Calculated properties

Crystal; Space group; System; Functional; Remark; Result
a Si vacancy near the interface of HfO2/SiO2 on Si0.75Ge0.25(001) strained to Si; -; 7.3 Å into the Si0.75Ge0.25 from interface 4, the lower (001) face of Si0.75Ge0.25 against SiO2, at a site bonded to 1 Ge + 3 Si; HSE06 hybrid DFT; "one site in one model; shallow levels aren't counted; a nearby site is lower; a lower state of another sort isn't counted; includes a wider rearrangement of the stack; the carrier is trapped on other atoms nearby"; "thermodynamically stable charge state for E_F at the Si0.75Ge0.25 valence band maximum 1 e; thermodynamically stable charge state at E_F = E_CBM in Si0.75Ge0.25 -2 e"
H-covered diamond(110); -; reaction SiH3(g) + H* → SiH4(g) (abstraction by a radical) at a surface C atom, 1.07 nm² cell; r²SCAN+rVV10; -; "Bader charge of the reacting C atom at the transition state -0.08 e; Bader charge of the reacting H atom at the transition state -0.39 e; Bader charge of the reacting Si atom at the transition state 2.44 e"
indium zinc oxide (amorphous, 5 In per 1 Zn); -; "In atom (bonded to 6 O; 3.89 Å from the defect) at an O vacancy holding one H (charge -1; as H on metal; the missing O was bonded to 3 In; nearest metals In at 1.8 Å, In at 2.1 Å, In at 2.4 Å, In at 3.4 Å and In at 3.6 Å)"; HSE06 on r²SCAN geometries; "such values missed their lab check, which had only other elements; a learned potential made the glass; it may ionize in a larger cell; metals trap two of the electrons, and in HSE06 such forms are almost never as stable as charge +1; the sign means little, as η is near 1"; ¹¹⁵In C_Q 145 MHz
subsurface interstitial N under the stepped Ru(10-15) surface; -; the most weakly bound atom of an adsorbed layer of 9.9 N atoms/nm² (10 per cell), with the others left on the surface, most stable site 2.15 to 4.3 Å deep; rev-vdW-DF2; -; "vertical position of N above the clean surface's outermost atoms -2.89 Å; r(N–nearest Ru) 1.97 Å; distance between N and its nearest N neighbour in the adsorbed layer 3.47 Å; Bader charge on N -1.02 e"
nitrogen substituting for oxygen near the interface of amorphous Al2O3 on amorphous InGaZn4O7; -; 1.0 Å into the amorphous InGaZn4O7 from interface 1, at a site bonded to 1 Al + 2 Ga + 1 Zn; HSE06 hybrid DFT; "one site in one model; includes a wider rearrangement of the stack; this method missed its lab check"; "ε(+2/-1) − E_VBM, a-InGaZn4O7 1.34 eV; (+2/-1) charge transition level below the CBM of amorphous InGaZn4O7 1.13 eV; ε(+2/-1) − E_VBM, a-Al2O3 1.16 eV; (+2/-1) charge transition level below the CBM of amorphous Al2O3 4.27 eV"
tantalum carbide (TaC); Fm-3m; iodine trapped by the carbon vacancy, I next to 6 Ta and 12 C; RPBE on rescaled r²SCAN geometries; "not checked against measurements; the small cell strains the interstitial, raising its energy; the small cell strains the trapped impurity, raising its energy"; "E_b of interstitial I to the vacancy (no ZPE, E_b > 0 for attraction) 5.00 eV; zero-point-corrected vacancy binding energy E_bind of interstitial I (ZPE from r2SCAN, positive when binding is favorable) 5.00 eV"
cluster of 5 Pt atoms on the bare NiAl(110) surface; -; lowest flat-lying form; r²SCAN+rVV10; -; "shortest intracluster Pt–Pt distance 2.68 Å; shortest interatomic distance to Al in the surface 2.40 Å; Q_Bader of the cluster -5.08 e; total Hirshfeld spin moment of the cluster 0.0 Bohr magnetons; cluster–substrate binding energy excluding the relaxation of the detached cluster (positive = bound) 17.12 eV"
hydroxylated β-Ga2O3(010) with a terminal-OH coverage of 5.8 per nm² and a bridging-OH coverage of 5.8 per nm²; -; reaction O-H* + SnCl4 → O-SnCl3* + HCl (first ligand exchange), 1.37 nm² cell; ωB97M-V//r²SCAN+rVV10; "r2SCAN+rVV10 missed its lab check on barriers; the path ends above the lowest product, and the step's own rise may be far lower"; energetic span of the reaction path, desorption included (largest rise from any state to a later one) 1.38 eV
amorphous In-Ga-Zn oxide (In:Ga:Zn = 1:1:4); -; "Zn atom (bonded to 5 O; to 4 O without the defect; 2.43 Å from the defect) at interstitial H (charge +1; as a hydroxyl; nearest metals Zn at 2.4 Å, Zn at 2.4 Å, Zn at 2.5 Å, Zn at 2.7 Å and In at 2.7 Å)"; r2SCAN meta-GGA; "such values missed their lab check; a learned potential made the glass"; "nuclear quadrupole coupling constant C_Q of ⁶⁷Zn 15.5 MHz; quadrupolar asymmetry parameter η_Q 0.56"
indium zinc oxide (amorphous, 1 In per 2 Zn); -; "Zn atom (bonded to 4 O; 2.54 Å from the defect) at interstitial H (charge +1; as a hydroxyl; nearest metals Zn at 2.4 Å, Zn at 2.5 Å, In at 2.7 Å, In at 2.7 Å and Zn at 3.0 Å)"; r2SCAN meta-GGA; "such values missed their lab check; a learned potential made the glass"; "nuclear quadrupole coupling constant C_Q of ⁶⁷Zn -20.3 MHz; quadrupolar asymmetry parameter η_Q 0.59"
cubic Sc2O3; -; pair made of interstitial hydrogen and zirconium substituting for scandium, in its lowest form at each charge; r2SCAN meta-GGA; "the pair may not be bound; not checked against measurements"; "V_rel (q = +2, E_F = VBM) 5.3 Å3; defect relaxation volume in charge state +2 at E_F = E_CBM 7.9 Å3; lowest (most negative or least positive) strain derivative of the formation energy among defect orientations, (001) biaxial tension, charge state +2, Fermi level at the valence band maximum -88 meV/%; maximum dE_f/dε over defect orientations for biaxial tensile strain in the (001) plane, q = +2, E_F at the VBM -27 meV/%; minimum ∂E_form/∂ε over orientations, uniaxial tension along [110] with lateral relaxation, charge state +2, Fermi level at E_v -43 meV/%; maximum strain derivative of the defect formation energy over orientations, uniaxial tension along [110], charge state +2, Fermi level at the VBM 4 meV/%"
amorphous Ga-Zn oxide (Ga:Zn = 2:1); -; "O atom (bonded to 2 Ga and 1 Zn; 2.99 Å from the defect) at an O vacancy (charge 0; the missing O was bonded to 2 Ga and 2 Zn; nearest metals Zn at 2.1 Å, Ga at 2.2 Å, Ga at 2.2 Å, Zn at 2.3 Å and Ga at 3.5 Å)"; LAK on r²SCAN geometries; "such values missed their lab check; a learned potential made the glass"; ¹⁷O C_Q 4.13 MHz
near-interface V_O at Si(001)/SiO2, interface model 3; -; 0.1 Å into the amorphous SiO2 from interface 1, total charge +1, reaction: Si-H-Si → Si-Si + H on a nearby anion; HSE06 hybrid DFT; "one path at one site in one model; not checked against measurements"; reaction energy ΔE_r (E_FS − E_IS) 0.68 eV
reaction Al(N(CH3)2)2(iPr-amd)* → Al(N(CH3)2)(iPr-amd)* + N(CH3)2* on Al-terminated Ni2Al3(10-11); -; iPr-amd: N,N'-diisopropylacetamidinate; optB88-vdW//rev-vdW-DF2; this method puts whole depositions too far uphill; reaction energy E_rxn, non-interacting separate adsorbates -0.78 eV
the reaction Rh(acac)(cod)* → Rh(cyclo[CH2CH2CHCHCH2CHCHCH])(acac)* + H* on Rh(211) precovered with 7.9 NH per nm²; -; 1.78 nm² cell, acac: acetylacetonate, cod: 1,5-cyclooctadiene; r²SCAN+rVV10//rev-vdW-DF2; "the same calculation in rev-vdW-DF2 missed its lab check on clean surfaces' barriers; the surface itself rearranges; the clean surface was searched harder than the layer; the slab's lower magnetic state isn't used; it binds differently on the clean surface"; ΔE_TS relative to the clean surface (gas-phase reference for both) 3.57 eV
α-quartz SiO2; -; pair made of sulfur substituting for oxygen and boron substituting for silicon, charge +2, spin 1/2, about C1 symmetry, nucleus: O with 2 Si at 1.59 to 1.63 Å, 3.81 Å from the atom with the most spin; r²SCAN on HSE06 geometries; in a test radical the isotropic part was over 25% off the all-electron value; "isotropic ¹⁷O HFCC -4.22 MHz; uniaxial hyperfine constant b of the oxygen-17 nucleus (A∥ = a + 2b) -0.90 MHz"
missing Si atom close to the HfO2/Si(001) heterointerface; -; 4.6 Å into the Si from interface 2, the lower (001) face of Si against HfO2, at a site bonded to 4 Si; HISS; "one site in one model; a nearby site is lower; a lower state of another sort isn't counted; the defect moves or rebonds away from this site; not converged with the cell's size; the same calculation in HSE06 missed its lab check"; "E(0/-1) − E_V, with E_V of Si 1.06 eV; E(-1/-2) − E_V, with E_V of Si 1.34 eV"
In+Y co-substituted AlN in the zinc blende structure (cation site fractions: In 12.5%, Y 12.5%); -; stress-free, one quasi-random Al36In6Y6N48 cell; r²SCAN+rVV10; the same calculation in HSE06 missed its lab check; calculated band gap (counting any defect levels) 3.0 eV
AbbA CaB-stacked ZrSSe/GaSe heterobilayer with ZrSSe on top, ordered Se-Zr-S from the bottom; -; sites lettered from the bottom, anions in capitals, strained to a common lattice; DFT-LDA; not checked against measurements; "E_rel vs. AbbA BcA stacking 21.18 meV per unit cell; perpendicular distance between facing atomic planes of neighbouring layers 3.046 Å; potential step (top vacuum minus bottom vacuum) 70.9 mV; interlayer shear mode frequency in the rigid-layer approximation 12.4 1/cm; rigid-layer LBM frequency 30.2 1/cm"
titanium aluminum nitride (Ti2AlN); P6_3/mmc; beryllium diffusing by the vacancy mechanism, on Al's site, paired with a vacancy of Al; RPBE on r²SCAN geometries; the same calculation in r2SCAN missed its lab check; activation energy for diffusion with a frozen-in vacancy concentration 0.76 eV
BP (F-43m) with 6.25% of the B atoms replaced by Ge (2.7×10²¹ cm⁻³); -; periodic array of neutral dopants, at the undoped r2SCAN lattice, no spin-orbit coupling; LAK on r²SCAN geometries; "not checked against measurements; the Fermi level is uncertain"; penetration of the Fermi level into the conduction band 0.478 eV
cleavage of the Si-N bond in SiH3-NHSiH3 (a model cluster for hydrogen-rich silicon nitride or polysilazane) by aqueous H3PO4; -; 3 further explicit waters, etchant at 1 mol/L, associative path; ωB97M-V/C-PCM//B3LYP-D4; this method missed its lab check; "Gibbs free energy of association of the separated reactants into the reactant complex at 25 °C 28.1 kJ/mol; Gibbs free energy of the intermediate (adduct) relative to the separated reactants at 25 °C 0.7 kJ/mol; Gibbs free energy of TS2 (Si–N bond cleavage) relative to the separated reactants at 25 °C 12.1 kJ/mol; ΔG(separated reactants → product complex) at 25 °C -24.1 kJ/mol"
HfO2 (amorphous, 6.7 surface OH per nm²); -; "surface O atom (bonded to 2 Hf, and to Al of the adsorbate; 1.4 Å below the adsorbate-free surface's top heavy atom) beside the adsorbed product of the step O-AlMe2* + H2O → O-AlMe(OH)* + CH4 (earlier: AlMe3 monomer binds at O-H and loses Me as CH4), coverage 0.84 per nm²"; r²SCAN+rVV10; "one small patch, and a learned potential made the glass; the product may have lower forms"; "shortest O–Hf bond 2.06 Å; maximum O–Hf bond length 2.20 Å; length of the O-Al bond to the adsorbed species 1.79 Å"
vanadium nitride (VN); P-6m2; rhenium diffusing by the vacancy mechanism, on V's site, paired with a vacancy of V, rich limits set by the pure elements or spontaneous vacancies, ignoring other compounds; PBEsol on r²SCAN geometries; "the same calculation in r2SCAN missed its lab check; diffusion in real samples may be far faster"; "activation energy of diffusion with equilibrium vacancies, V-rich 7.33 eV; activation energy of diffusion with equilibrium vacancies, N-rich 4.57 eV"